Within r²SCAN+rVV10, CHF$_{3}$/Pt(111), clean surface (molecular adsorption, coverage 0.94 nm⁻²) is found to have a minimum non-bonding separation of adsorbate H from surface Pt of 2.76 angstrom, a largest change in C-H bond length on adsorption of 0.005 angstrom and a largest change in C-F bond length on adsorption of -0.005 angstrom.